First-principles data

Within HSE06 on r²SCAN geometries, an O atom (bonded to 3 In; 3.89 Å from the defect) at an O vacancy holding two H (charge +2; as one H on metal and a hydroxyl; the missing O was bonded to 1 In, 1 Ga and 2 Zn; nearest metals Ga at 1.9 Å, Zn at 2.1 Å, Zn at 2.5 Å, In at 2.6 Å and Ga at 3.5 Å) in a-InGaZnO₄ model prepared by cooling at 3 K/ps (remark: such values missed their lab check; a learned potential made the glass; includes a lasting rearrangement of the glass) is found to have an electric quadrupole coupling constant C_Q of the O-17 nucleus of 3.59 MHz.